t-ZrO2 (space group P42/nmc) with 3.12% Mg on cation sites, 1.56% compensating V_O and 3.12% uncompensated V_O, each per O site, stress-free, one quasi-random Zr31MgO61 cell; hybrid DFT (HSE06) (remark: not checked against measurements); calculated band gap (counting any defect levels) 1.74 eV
non-crystalline In–Ga–Zn oxide with [In]:[Ga]:[Zn] = 4:1:1, In atom (with a share of the trapped electrons; neighbours O at 2.15, 2.18, 2.24, 2.27 and 2.30 Å; nearest metal In at 2.86 Å; 3.89 Å from the defect) at interstitial H (charge -1; as a hydroxyl; nearest metals Zn at 2.4 Å, In at 2.6 Å, In at 2.7 Å, In at 3.0 Å and In at 3.3 Å); HSE06 ΔSCF on r2SCAN geometries (remark: not checked against measurements; a learned potential made the glass; metals trap two of the electrons, and in HSE06 such forms are almost never as stable as charge +1; includes a lasting rearrangement of the glass; without the cell's charged background, about 0.2 eV higher per unit of positive charge); core-level In 3d binding-energy shift (relative to its element's mean in the defect-free film) -0.36 eV
Ga2O3 (amorphous), Ga atom (bonded to 6 O at 1.95 to 2.13 Å), defect-free, quenched sample 8; LAK on r2SCAN geometries (remark: such values missed their lab check; a learned potential made the glass); quadrupole coupling C_Q of ⁷¹Ga 15.6 MHz
H2O(ads) → OH(ads) + H(ads) on acetylacetonate-covered Mo(110) (2.3 ligands/nm²), 1.75 nm² cell, acac: acetylacetonate; optB88-vdW//rev-vdW-DF2 (remark: the same calculation in rev-vdW-DF2 missed its lab check on clean surfaces' barriers; the layer rearranges into a lower form than its reference; the layer has a lower arrangement that the search missed; the barrier may be too high, as the path starts above the reactants' lowest state); reverse activation barrier from the separately adsorbed products 1.81 eV
tetragonal (P42/nmc) phase of ZrO2 with cation-site V on 3.12% of cation sites and anion-site N on 1.56% of anion sites, stress-free, one quasi-random Zr31VO63N cell; DFT (LDA) (remark: not checked against measurements); shortest edge of the pseudocubic cell 5.032 Å; middle edge of the pseudocubic cell 5.032 Å; longest edge of the pseudocubic cell 5.100 Å
homogeneous gas reaction in which Ir(CH2CHCH2)(CO)3 oxidatively adds H2O to afford IrH(CH2CHCH2)(OH)(CO)3; PBE0-D3(BJ)//ωB97X-D3(BJ) (remark: the same calculation in ωB97M-V missed its lab check on transition metals' reaction enthalpies); reaction enthalpy at 298 K 79.5 kJ/mol
rhombohedral Bi2Se3, Ge substitutional on Se (GeSe), on the 6c site with 3 Bi neighbours at a mean 2.85 Å; G0W0 from r2SCAN + r2SCAN+rVV10 relaxation energies (remark: spin-orbit coupling matters here, and is left out; a charge may not be stable; not converged with the cell's size; not checked against measurements); transition level above valence band (0/-1) 0.58 eV; transition level above valence band (-1/-2) 0.62 eV
hydroxylated bixbyite Y2O3(111), with 3.1 bridging OH per nm², after replacing 3.1 OH per nm² by Br, removal of one surface atom as YBr3(g), 1.94 nm² cell; r2SCAN+rVV10 (remark: not checked against measurements; an upper bound); removal energy (at the easiest site found, with any ligands taken from the surface) 8.45 eV
the reaction CHCCHCCH* + O* → CHCCHCC* + OH* on Ir(100); rev-vdW-DF2 (remark: not checked against measurements); reaction energy (each species adsorbed separately) 0.25 eV
the transition state of the gas-phase protolysis Ru(EtCp)(dmpd) + HI → Ru(dmpd)I + EtCpH, singlet path; EtCpH: 1-ethylcyclopentadiene, dmpd: 2,4-dimethylpentadienyl; ωB97X-D3(BJ) (remark: a structure keeps a stray imaginary mode); magnitude of the imaginary frequency 193 cm-1; total Hirshfeld charge on the first reactant's atoms -0.04 e
WO3 (space group #14), Ni interstitial defect (Ni_i); r2SCAN with HSE06 band edges (remark: a lower state may be missing); zero phonon line (electron capture at charge +3) 1.61 eV
tetragonal TiSrO3 (space group #140), Ag substitutional on Ti (AgTi), charge +1, atom: Ag with 6 O at 1.98 Å, part of the defect; r2SCAN ΔSCF (remark: such values missed their lab check, which had only other elements; metastable, as the same atoms form a lower defect); initial-state part of the Ag 3d shift (relative to Ag on Ti's site at charge -3) 7.48 eV
amorphous InGaZnO4, O atom (neighbours Ga at 1.86 Å (which has 3 O), Ga at 1.88 Å (5 O), Zn at 1.92 Å (5 O); 2.76 Å from the defect) at an O vacancy holding one H (charge -1; as H on metal; the missing O was bonded to 1 In, 2 Ga and 1 Zn; nearest metals Ga at 1.5 Å, Zn at 1.7 Å, In at 2.4 Å, Ga at 2.5 Å and Ga at 2.9 Å); DFT (r2SCAN) (remark: not checked against measurements; a learned potential made the glass; it may ionize in a larger cell; metals trap two of the electrons, and in HSE06 such forms are almost never as stable as charge +1; without the cell's charged background, about 0.2 eV higher per unit of positive charge; with the core hole its sign may differ); initial-state O 1s binding-energy shift (relative to its element's mean in the defect-free film) -0.38 eV; initial-state O 1s binding-energy shift (relative to the same atom without the defect) -0.55 eV
gas-phase dissociative ionization e⁻ + Hf(OMe)4(SMe2) → Hf(OMe)4⁺ + Me2S + 2 e⁻; PBE0-D3(BJ)//ωB97X-D3(BJ) (remark: not checked against measurements); thermochemical threshold energy at 0 K 9.34 eV
dimer-reconstructed Si0.5Ge0.5(100) bearing OH on Si and H on Ge in all dimers, in an alternating left-right pattern along the row, F atom (in F2N; bonded to N; accepting an H bond from O; one of 2 alike) of reacted NF3 (split into F2N (on Ge) and F (on Si)), coverage 0.82 per nm²; r2SCAN on r2SCAN+rVV10 geometries (remark: one random arrangement of the alloy; other products may be lower; less sure, as electrons probably drifted into a level that the hole pulls down); Bader charge of F (with the core hole, counting its charge) 0.13 e; adsorbate's gain of Bader electrons with the core hole (which overstates the charge transfer) 0.44
Rh(111) + 4.0 N/nm² (adsorbed on the bare surface), removal of one surface atom as Rh(g), 0.75 nm² cell; RPBE//r2SCAN+rVV10 (remark: not checked against measurements; an upper bound; its electronic state is in doubt; r2SCAN+rVV10's magnetism here may be an artefact); removal energy (at the easiest site found, with any ligands taken from the surface) 5.70 eV
polar orthorhombic (Pca21) HfO2 with Sc on 3.12% of the cation sites and P on 3.12% of the cation sites, stress-free, one quasi-random Hf30ScPO64 cell, single domain, axis 1 the long one and 3 along the polarization as counted from fluorite; hybrid DFT (HSE06) (remark: not checked against measurements); elastic constant C11 327 GPa; elastic constant C22 382 GPa; elastic constant C33 380 GPa; elastic constant C23 130 GPa; elastic constant C13 97 GPa; elastic constant C12 124 GPa
Mo3Si (space group #223), chlorine trapped by the molybdenum vacancy, Cl next to 6 Mo and 3 Si, including the vacancy's formation, Cl taken from Cl2 gas, removed Mo referred to the pure element; DFT (r2SCAN) (remark: not checked against measurements); solution energy (without zero-point energy) 4.05 eV; solution energy (with zero-point energy) 4.08 eV
NH2/NH-terminated β-Si3N4(0001) (6.0 NH2 nm⁻², 6.0 NH nm⁻²), band of the less bonded N-H stretch of hydrogen-bonded NH2 bonded to Hf and Si (one mode per cell) at the reacting site after the step N-H* + HfI4 → N-HfI3* + HI, 1.5 nm² cell; r2SCAN+rVV10 (remark: not checked against measurements; the product may have lower forms); infrared intensity (per cell, field normal to the surface) 11 km/mol
anatase (TiO2), N substitutional on O (NO), net spin 1 μB at charge +6 and 0 μB at charge +5, in a metastable form at charge +5; DD-r2SCAN (remark: it has rearranged away from the named sites; one charge is never the lowest (negative U); an unsure charge correction; such values missed their lab check); vertical emission energy if radiative (electron capture at charge +6) 0.28 eV; vertical photoionization energy (electron release from charge +5) 3.80 eV
MoSi2 (space group #139), vacancy-mediated Fe diffusion, on Mo's site, paired with a vacancy of Mo; PBEsol on r2SCAN geometries (remark: the same calculation in r2SCAN missed its lab check; may not be converged with the cell's size; an upper bound); activation energy of diffusion at a fixed vacancy concentration 5.99 eV
bare (0001)-oriented ruthenium surface, ordered monolayer of the alkyne C12H5F17 (R-C≡CH → RCC* + ½ H2, R = 1H,1H,2H,2H-perfluorodecyl), 2.65 molecules per nm², 1 per cell; optB88-vdW on rev-vdW-DF2 geometries (remark: this kind of calculation missed its lab check; such changes were mostly too negative; noisy by about 0.05 eV); change in work function on coating 0.45 eV
alpha-AlF3 (01-12), 6-fold coordinated site, reaction Al* + F* + HBr(g) → AlBr* + HF(g) at a top Al atom (originally bonded to 6 F), 1.92 nm² cell; HSE06-D3(BJ)//r2SCAN+rVV10 (remark: not checked against measurements); reaction energy of the ligand's uptake 0.24 eV
the reaction Co(tmeda)Cl2* → Co(CH3N(CH3)CH2CHN(CH3)CH3)Cl2* + H* on Si-terminated CoSi2(111) precovered with 8.1 Cl per nm², 1.49 nm² cell, tmeda: tetramethylethylenediamine; rev-vdW-DF2 (remark: this method missed its lab check on clean surfaces' barriers; the surface itself rearranges; the barrier may be far too high, as the path may not begin at the reactant's lowest pose); activation barrier from the adsorbed reactant 2.35 eV
W (space group #229), carbon interstitial at a 71° mixed dislocation with Burgers vector b = 1/2⟨111⟩, Burgers vector 1/2⟨111⟩, line along ⟨111⟩, glide plane (110), one defect per 8.2 Å of line; DFT (PBEsol); distance from C to its nearest atom (in the bulk) 1.94 Å; Löwdin charge of C (in the bulk) -0.68 e
amorphous In-Ga-O with In:Ga = 1:2, Ga atom (bonded to 4 O; 2.87 Å from the defect) at an O vacancy (charge +2; the missing O was bonded to 2 Ga; nearest metals Ga at 2.2 Å, Ga at 2.7 Å, Ga at 2.9 Å, In at 3.4 Å and In at 3.5 Å); DFT (r2SCAN) (remark: such values missed their lab check; a learned potential made the glass; the sign means little, as η is near 1); quadrupole coupling C_Q of ⁷¹Ga 34.7 MHz; field-gradient asymmetry η 0.94
non-crystalline In–Ga–Zn oxide with [In]:[Ga]:[Zn] = 3:2:1, O atom (bonded to 2 In and 2 Ga; 3.99 Å from the defect) at an O vacancy (charge 0; the missing O was bonded to 2 In and 2 Ga; nearest metals Ga at 1.7 Å, Ga at 1.8 Å, In at 2.0 Å, In at 2.4 Å and In at 3.5 Å); HSE06 on r2SCAN geometries (remark: such values missed their lab check; a learned potential made the glass; includes a lasting rearrangement of the glass); quadrupole coupling C_Q of ¹⁷O -2.81 MHz
monoclinic ZrO2, Ti–Hf complex (TiZr–HfZr), charge -2, spin 1, about C1 symmetry, nucleus: O with 2 Zr at 1.98 to 2.08 Å and 1 Ti at 2.15 Å, 2.15 Å from the atom with the most spin; PBEsol on HSE06 geometries; isotropic ¹⁷O hyperfine coupling a 2.18 MHz; axial ¹⁷O hyperfine coupling b (A∥ = a + 2b) 0.38 MHz; quadrupole coupling eQVzz/h of ¹⁷O 0.33 MHz; net spin on the atom (in its Voronoi cell) 0.016 electrons
zinc- and silicon-codoped wurtzite GaN, with 8.33% and 8.33% of cation sites occupied, respectively, (0001) film at 0% biaxial strain, one quasi-random Ga40Zn4Si4N48 cell, uniform polarization reversal through the layered hexagonal structure; HSE06 on r2SCAN+rVV10 geometries (remark: not checked against measurements); switching barrier 558.5 meV per formula unit
diamond cubic Si (space group Fd-3m), Au on Si's site next to interstitial vanadium (V, which isn't a vacancy), net spin 1 μB at charge +1 and 2 μB at charge 0; HISS + one-dimensional multiphonon theory with HSE06 coupling (remark: may be a broken-symmetry spin state; the carrier changes its orbital on the way; from an extrapolated curve; other routes probably dominate; such values missed their lab check badly, and real capture can be far faster); direct multiphonon capture cross-section at 300 K (hole capture at charge 0) 9.4e-17 cm²
monoclinic HfO2 (space group #14), W–Al complex (WHf–AlHf), charge -2, spin 3/2, about C1 symmetry, nucleus: O with 2 Hf at 2.04 to 2.13 Å and 1 W at 2.16 Å, 2.16 Å from the atom with the most spin; hybrid DFT (HSE06); principal ¹⁷O hyperfine value (smallest in size) 0.87 MHz; principal ¹⁷O hyperfine value (middle in size) 2.36 MHz; principal ¹⁷O hyperfine value (largest in size) 5.12 MHz; core-polarization part of the isotropic ¹⁷O hyperfine coupling 0.46 MHz
Si–O bond cleavage in Si(OH)2F-OSiH3 (a cluster model of SiO2) by HF in aqueous solution, 2 further explicit waters, etchant at 1 mol/L, associative path; B3LYP-D4/C-PCM (remark: this method missed its lab check); Gibbs energy rise at 25 °C (between the two points that set ωB97M-V's barrier) 54.1 kJ/mol